Calculated properties

formula; space group; case; method; remark; result
BiVO4; C2; (100) surface, 12.6 Å film; r2SCAN; -; E_vac − E_VBM 8.01 eV
Y2RuNi; P4/mmm; lanthanum substituting for yttrium (La_Y), site fraction 1/16; r2SCAN; -; ΔE_sub 0.51 eV
ordered MgS0.5Se0.5; I-42d; (110) slab, 10.2 Å thick layer; PBEsol+D3; doubtful: it includes the strain energy of another functional's geometry; surface formation energy 0.77 J/m²
Li2TeCl6; P-31m; nanosheet, thickness of 2 layers; PBEsol+D3(BJ); -; EA 4.24 eV
TaNb4Fe; C2/m; -; PET-OMat-S (machine-learned potential); -; formation enthalpy 0.02 eV per atom
NbCl3I; C2/m; selenium substituting for chlorine (Se_Cl) (2-fold site), site fraction 1/18; PET-OMat-S+D3(BJ) (machine-learned potential); -; ΔE_sub 1.50 eV
Pb2AsI; R3m; -; HSE06; -; density of electronic states g(E) within roughly 0.4 eV on either side of the Fermi level 0.058 states/eV per atom
HfMoO4; I41/amd; Sb substituting for Mo, 1 in 4; PBEsol; -; "net spin magnetic moment per cell 5 μ_B; largest on-site spin moment 1.315 μ_B"